crystal, space group, system, experiment, functional, remark, result
Mn6AgZnC2, P4/mmm, -, -, GGA-PBEsol, -, volume 11.5 Å³/atom
ordered IrNiGe0.5Si1.5, No. 6, -, -, GGA-PBEsol, -, formation energy -0.60 eV/atom
Li2Al3Ag3, No. 59, (2+2) SL, -, optB86b-vdW, -, density of states within about 0.4 eV of the Fermi level 0.287 states/eV per atom
MoTe2, -, "2D form, two monolayers stacked with a 180° twist, tellurium above molybdenum", -, HSE06@PBE, -, electron affinity 3.51 eV
AsSbSe2Te, -, "2D form, parallel bilayer, Se-on-Se stacking", -, vdW-DF-cx, doubtful, electron affinity 4.97 eV
bcc Fe, Im-3m, -, "ordered moment 2.18 μB (for Fe, net of 3d and 4s parts, neutron diffraction)", RPBE, -, density of states within about 0.4 eV of the Fermi level 0.896 states/eV per atom; spin polarisation near the Fermi level 37.86 %; largest spin moment on one atom 2.148 μB
CoNiB2, No. 38, -, -, GGA-PBE, -, volume 7.9 Å³/atom
Ba2SnGeO6, P4/mmm, 1 + 1 superlattice, -, MACE-MPA-0 (machine-learned potential), -, volume 13.6 Å³/atom